DFT results

compound & space group & system & functional & remark & result \\
\hline
surface-fluorinated monoclinic HfO2(-111) (F coverage: 18.3 atoms/nm²) & - & reaction Hf* + 4 F* + Si(CH3)3(OCH3)(g) → Hf vacancy + HfF3(OCH3)(g) + SiF(CH3)3(g) at a top Hf atom (originally bonded to already come out onto the surface, 6.3 Å from its site, and has 6 F), 1.31 nm² supercell with the surface rebuilt & RPBE//r2SCAN+rVV10 & r2SCAN+rVV10 missed its lab check on which materials etch; the surface has many rebuilt forms, and lower ones may exist; the surface is metastable, as it has a lower form & ΔE_overall per atom removed 0.84 eV \\
hydroxylated α-Al2O3(0001) surface with 15.3 bridging OH groups per nm² & - & band of the bend of OH bonded to Mo (mixed with the Mo-O stretch of O bonded to Al and Mo; one mode per cell) at the reacting site after the step O-MoF5* + H2O → O-MoF4(OH)* + HF (earlier: MoF6 binds at O-H and loses F as HF), A_cell = 1.4 nm² & r2SCAN+rVV10 & the product may have lower forms & portion of the band attributable to the stated motion 76 % \\
wurtzite GaN & P63mc & interstitial Ga, charge +2, spin 1/2, about C3v symmetry, nucleus: N with 4 Ga at 1.95 to 1.97 Å, 2.73 Å from the atom with the most spin, mean of 3 alike & DD-PBE0 on HSE06 geometries & - & ¹⁴N Fermi contact hyperfine constant 33.4 MHz; ¹⁴N anisotropic hyperfine constant b (A∥ = a + 2b) 3.79 MHz; ¹⁴N quadrupole coupling constant e²qQ/h 0.57 MHz; spin-up minus spin-down electron count in the atom's Voronoi cell 0.080 electrons \\
bixbyite indium oxide & - & ruthenium interstitial (Ru_i) & HSE06 hybrid DFT & a lower state may be missing; less sure for a partly filled d or f shell; a charge may not be stable; an unsure finite-size correction; the carriers may be the host's own; the host's gap may be too narrow; this method missed its lab check & trap level Et − Ev (+5/+4) 0.14 eV; trap depth Ec − Et (+5/+4) 2.47 eV \\
indium phosphide & F-43m, cubic & Tl_In at the (111) CTB, rotational twin, defect charge q = 0 & r2SCAN (VASP) & not checked against measurements; no larger than its uncertainty & change in the fault energy per 1% of sites (of the In sites, estimated for a dilute random solution) 0.1 mJ/m² \\
hydrogenated amorphous silicon, with 10% H (modelled as H12Si108) & - & one CO molecule & rev-vdW-DF2 on r2SCAN+rVV10 geometries & not checked against measurements; a learned potential made the glass; for the intact gas, which may also react with the glass & energy of solution at the energetically preferred site (w.r.t. the free gas, negative means bound, median of 5 model cells) 0.00 eV \\
interstitial H in amorphous In-Ga-Zn oxide (In:Ga:Zn = 2:1:1) & - & 171-atom sample no. 5 & HSE06 (relaxed in HSE06) & a learned potential made the glass; not checked against measurements; the RPA puts such levels lower in energy & (+1/-1) transition level below the conduction band minimum (most stable site for each charge state, hydride only for charge -1) -1.06 eV; energy of the conduction band minimum relative to the (+1/-1) transition level, between each charge state's most favourable site -0.71 eV \\
SiCl2I_ads → SiCl2_ads + I_ads on silicon-terminated NiSi2(111) & - & - & r2SCAN+rVV10//rev-vdW-DF2 & the same calculation in rev-vdW-DF2 missed its lab check & reaction barrier measured from the adsorbed reactant 0.83 eV \\
Σ5 (310)[001] symmetric tilt coincidence-site-lattice boundary in CsCl-type NiAl with Ti occupying the Al site & - & 1 solute atom per 0.78 nm² & RPBE & not checked against measurements & segregation energy at the most stable site, relative to a substitutional site in bulk NiAl (negative = favorable segregation) -0.23 eV \\
bare Mo(110) & - & MoO2Br2 adsorbed on a full inhibitor layer of bis(dimethylamino)dimethylsilane (bound by SiMe2(NMe2)2 → SiC6H17N2* + ½ H2; 2.0 per nm²), 1.54 nm² cell & transition-state theory on rev-vdW-DF2//r2SCAN+rVV10 & not checked against measurements; it binds more strongly between the inhibitors; the adsorbed precursor is ionized, so this holds only at about one per cell; with estimated vibrations & Arrhenius activation energy of molecular desorption at 400 °C 1.10 eV; log10 of the rate coefficient for molecular desorption in s⁻¹ at 250 °C 6.4; log10 of the rate coefficient for molecular desorption in s⁻¹ at 400 °C 8.8; log10 of the rate coefficient for molecular desorption in s⁻¹ at 550 °C 10.3 \\
a free-standing (110) film of 7 cation layers cut from monoclinic (P21/c) Hf0.5Zr0.5O2 & - & Hf and Zr in alternate planes, bare & HSE06 on r2SCAN+rVV10 geometries & not checked against measurements; the k-mesh can miss a band edge & ionization energy of the surface with the higher vacuum level 6.45 eV; lower of the two faces' vacuum levels minus the valence band edge energy 6.32 eV; electron affinity (E_vac − EC), higher-E_vac face 1.65 eV; depth of the conduction band minimum below the lower of the two surface vacuum levels 1.52 eV; theoretical bandgap (counting any surface states) 4.80 eV \\
a-In-Zn-O (In:Zn = 1:3) containing an O_i defect & - & at a site where it rests at charge 0 as a peroxide ion, with O bonded to Zn at 2.08 Å, In at 2.27 Å, and O bonded to Zn at 2.02 Å, Zn at 2.02 Å, Zn at 2.05 Å, Fermi level at the conduction band minimum, against ½O2 & DD-PBE0 & a learned potential made the glass; not checked against measurements, and a related check on crystals missed; one site in one model; includes a lasting rearrangement of the glass & E_form, charge state -2 -0.85 eV \\
AlN(10-10) with one NH2 on each surface Al atom and one H on each surface N atom & - & adsorbed product of the step N-H* + N-AlMe2* → (N)2AlMe* + CH4 (earlier: AlMe3 monomer binds at N-H and loses Me as CH4), surface coverage 1.08 nm⁻² & r2SCAN on r2SCAN+rVV10 geometries & the product may have lower forms & adsorbate-induced vacuum level shift relative to the adsorbate-free surface 0.07 eV \\
gaseous (1,3-cyclohexadiene)(methylcyclopentadienyl)iridium (Ir(MeCp)(chd)) & - & C atom (bonded to 3 C and Ir), isolated gas-phase molecule & r2SCAN+rVV10 & - & shortest C–C bond 1.43 Å; d_max(C–C) 1.49 Å; internuclear distance of the carbon-iridium bond 2.21 Å \\
amorphous In-Ga-Zn oxide (In:Ga:Zn = 1:1:2) & - & In atom (bonded to 6 O; 2.62 Å from the defect) at interstitial H (charge -1; as a hydroxyl; nearest metals Zn at 2.5 Å, In at 2.6 Å, Zn at 2.6 Å, Zn at 2.9 Å and Zn at 3.0 Å) & LAK on r2SCAN geometries & such values missed their lab check, which had only other elements; a learned potential made the glass; it may ionize in a larger cell; metals trap two of the electrons, and in HSE06 such forms are almost never as stable as charge +1; includes a lasting rearrangement of the glass & indium-115 quadrupolar coupling C_Q -61 MHz \\
clean Ru(0001) & - & reaction [C6H15O3Si]* + Ru(chd)(CO)3 → [C6H15O3Si]Ru(chd)(CO)2* + CO (Ru(chd)(CO)3 = tricarbonyl(1,3-cyclohexadiene)ruthenium) at a full inhibitor layer of trimethoxy(propyl)silane (bound by Si(nPr)(OMe)3 → SiC6H15O3* + ½ H2; 1.9 per nm²), slab cell with a surface area of 1.57 nm² & r2SCAN+rVV10 & - & transition-state Ru–O distance (reacting atoms) 2.88 Å; transition-state Ru–C distance (reacting atoms) 3.29 Å \\
CH3NC* dissociation to CH2NC* + H* on the CoAl(110) surface exposing both Al and Co & - & - & harmonic transition-state theory on rev-vdW-DF2 & this method missed its lab check on barriers & log10(k1/s⁻¹), forward step, T = 200 °C 1.6; log10(k1/s⁻¹), forward step, T = 300 °C 3.4; log10(k1/s⁻¹), forward step, T = 400 °C 4.7; base-10 logarithm of the per-site reverse rate constant in s⁻¹ at 300 °C and unit coverages 3.4 \\
gas-phase electron-impact dissociative ionization e + BCl2 → BCl⁺ + Cl + 2e & - & - & ωB97M-V//ωB97X-D3(BJ) & not checked against measurements & 0 K thermochemical threshold energy 13.32 eV \\
C2H6 adsorbed on bare rutile TiO2(110) & - & coverage 0.87 per nm², intact & r2SCAN+rVV10 & - & Q_Bader(adsorbate), net 0.03 e; adsorption-induced vacuum level shift -0.34 eV \\
low-density amorphous SiO2 & - & one Cl2 molecule, at the bottleneck of one simulation cell, within a ring of 10 Si and 10 O, centered 2.81 Å from the nearest atom of the unperturbed glass, shortest contact Cl···O 2.98 Å & rev-vdW-DF2 on r2SCAN+rVV10 geometries & not checked against measurements; the glass is a bond-switching model & overall permeation barrier along the optimal minimum-energy path (MEP) through the glass, referenced to the isolated gas species -0.11 eV; ETS − E_min for diffusion (TS: highest point of the easiest path through the glass, min: lowest-energy site) 0.44 eV \\
elementary step CH3CH* + * → CH3* + CH* on Al-terminated RuAl(100) & - & - & harmonic transition-state theory on rev-vdW-DF2 & this method missed its lab check on barriers & log10(k1/s⁻¹), forward step, T = 200 °C -2.2; log10(k1/s⁻¹), forward step, T = 300 °C 0.5; log10(k1/s⁻¹), forward step, T = 400 °C 2.4; base-10 logarithm of the per-site reverse rate constant in s⁻¹ at 300 °C and unit coverages -0.4 \\
extra hydrogen atom in an interstitial position near the (001) Si/SiO2 boundary (atomistic model 3) & - & 8.3 Å into Si from interface 1, 2 Si bonds at q = +1, 1 Si bonds at q = -1 & HISS & one site in one model; a metastable level in HSE06; the same calculation in HSE06 missed its lab check & +1/0 CTL with respect to the VBM of Si 1.13 eV; 0/-1 CTL with respect to the VBM of Si 0.95 eV \\
amorphous In-Ga-Zn oxide (In:Ga:Zn = 2:2:1) & - & In atom (bonded to 5 O at 2.06 to 2.24 Å), defect-free, quenched sample 2 & LAK on r2SCAN geometries & such values missed their lab check, which had only other elements; a learned potential made the glass & indium-115 quadrupolar coupling C_Q 239 MHz \\
amorphous InGaZnO4 of low density (5.24 g/cm³) & - & O atom (neighbours Ga at 1.82 Å (which has 4 O), Zn at 2.09 Å (5 O), In at 2.15 Å (4 O); 3.84 Å from the defect) at interstitial H (charge -1; as H on metal; nearest metals In at 1.9 Å, In at 2.1 Å, Ga at 3.1 Å, Zn at 3.3 Å and Zn at 3.5 Å) & r2SCAN meta-GGA & such values missed their lab check; a learned potential made the glass; usually not the lowest form at this charge & ¹⁷O QCC (C_Q) 3.89 MHz; asymmetry parameter η of the electric field gradient tensor 0.74 \\
loss of O⁻ from NbO(OH)3 on gas-phase electron attachment to leave neutral Nb(OH)3 & - & - & PBE0-D3(BJ)//ωB97X-D3(BJ) & not checked against measurements; a ground state's spin is unsure & 0 K thermochemical threshold energy 6.49 eV \\
hydroxylated m-ZrO2(-111) with 4.5 × 10¹⁴ bridging OH/cm² & - & reaction O-H* + Hf(NMe2)4 → O-Hf(NMe2)3* + HNMe2 (Hf(NMe2)4 = tetrakis(dimethylamido)hafnium) at a full inhibitor layer of (dimethylamino)trimethylsilane (bound by SiMe3(NMe2) + H* → SiC3H9* + C2H7N; 3.0 per nm²), less one molecule per cell,, surface cell area 1.33 nm², p = 10 Pa & transition-state theory on optB88-vdW//r2SCAN+rVV10 & not checked against measurements; with estimated vibrations & common logarithm of the net per-site reaction rate in s⁻¹ at 150 °C, competition from other reactions ignored -0.5; common logarithm of the net per-site reaction rate in s⁻¹ at 250 °C, competition from other reactions ignored -1.6; common logarithm of the net per-site reaction rate in s⁻¹ at 350 °C, competition from other reactions ignored -2.3 \\
gaseous WFCl & - & name: chlorofluorotungsten & B2GP-PLYP-D3(BJ)//ωB97X-D3(BJ) & not checked against measurements; includes a large, rough spin-orbit shift; a ground state's spin is unsure & ionisation energy (vertical) 8.38 eV \\
Mg/Ta co-substituted AlN in the layered hexagonal phase, kept flat, with cation-site fractions of 25% and 12.5%, respectively & - & pinned to the wurtzite polymorph's (0001) surface mesh, biaxial in-plane strain of +3%, cation disorder from a single Al30Mg12Ta6N48 SQS & HSE06 on r2SCAN+rVV10 geometries & not checked against measurements & highest occupied level with respect to that of the wurtzite film, using the anions for alignment 0.35 eV; ΔEc (conduction-band edge minus that of the wurtzite film, anion-referenced) -0.81 eV \\
interstitial Li in amorphous Si2N2O & - & q = 0, cell-to-cell mean & PBEsol on r2SCAN geometries & not checked against measurements; a learned potential made the glass; charge or spin leaves the guest in some cells; an electronic state is unsure; the guest binds to a flaw of the glass in some cells & overall barrier to travel 10 Å from the most stable position 1.32 eV \\
La-substituted polar orthorhombic ZrO2 with La on 6.25% of cation sites and 1.56% of the O sites vacant to compensate it & - & single-domain (111) epitaxial film at -2% in-plane biaxial strain, single Zr30La2O63 SQS, 1 ∥ long axis, 3 ∥ polarization defined relative to the fluorite phase & r2SCAN meta-GGA & not checked against measurements & stress-form piezoelectric constant (e33) -1.55 C m⁻²; stress-form piezoelectric constant (e31) -1.23 C m⁻²; stress-form piezoelectric constant (e32) -1.97 C m⁻²; stress-form piezoelectric constant (e15) -0.11 C m⁻²; stress-form piezoelectric constant (e24) 0.74 C m⁻² \\
interstitial H in amorphous In-Ga-Zn oxide (In:Ga:Zn = 3:2:1) & - & 174-atom sample no. 5, Fermi level at the conduction band minimum, against ½H2 & r2SCAN meta-GGA & a learned potential made the glass; not checked against measurements & lowest defect formation energy over all sites, charge state +1 -0.98 eV; ΔEf(q = -1) at the lowest-energy site, with q = -1 limited to the hydride 1.20 eV \\
Si30C10O55H30 model of organosilicate glass (SiCOH) with a methyl-to-silicon ratio of 1:3 & - & reaction Si-CH3 + H2O → Si-OH + CH4 of one molecule with one Si-CH3 bond, at one 1.83 Å bond picked as typical, with the attacked Si bonded to O at 1.61, O at 1.62, O at 1.64 and C at 1.83 Å, and the leaving C to 3 H and 1 Si at angles of 110°, 111° and 112° to the bond & r2SCAN on r2SCAN+rVV10 geometries & barely checked against measurements; the glass is a bond-switching model; probably about 0.2 eV too low, to judge by coupled cluster on molecules & energy of the activated complex relative to the free gas and the bare glass 1.91 eV; energy barrier relative to the most stable pre-reaction complex at the bond 2.09 eV \\